Simulation summary

compound  space group  functional  result
PtPdLa<sub>2</sub>Ge<sub>6</sub>  P4mm  GGA-PBEsol  logarithmic mean energy of the phonons that couple 12.8 meV; product of λ and the phonons' mean square energy 80 meV²
Ti<sub>3</sub>As<sub>2</sub>Te<sub>2</sub>  R-3m  GGA-PBEsol  logarithmic mean energy of the phonons that couple 17.0 meV; London penetration depth without defects 91 nm; coherence length without defects 915 nm; product of λ and the phonons' mean square energy 172 meV²